Calculated properties

CdZnO₂ (space group Cm, monoclinic), -3% biaxial strain in the (001) plane, other dimensions held
functional: PBE
average in-plane stress (tensile positive): -7.554 GPa

Ge₂Sb₂Te₅ (space group Cm, monoclinic), +2% biaxial strain in the (001) plane
functional: PBEsol
average in-plane stress (tensile positive): 1.898 GPa

Si₂GeO₆ (space group C222, orthorhombic), +2.4% biaxial strain in the (100) plane
functional: PBEsol
average in-plane stress (tensile positive): 3.867 GPa

K2Hf2O5 (space group Pnna), -2.25% biaxial strain in the (001) plane, other dimensions held
functional: PBEsol
average in-plane stress (tensile positive): -6.886 GPa